HSE06 predicts that Zn4Sr3BaO8 (Pm, monoclinic) (remark: doubtful: it includes the strain energy of another functional's geometry) has a ΔH_mix relative to SrZnO2 (Pnma) and BaZnO2 (Pnma) of 8.912 meV per atom. HSE06 predicts that Zn2SrBaO4 (Pmn2_1, orthorhombic) (remark: doubtful: it includes the strain energy of another functional's geometry) has a ΔH_mix relative to SrZnO2 (Pnma) and BaZnO2 (Pnma) of 12.28 meV per atom.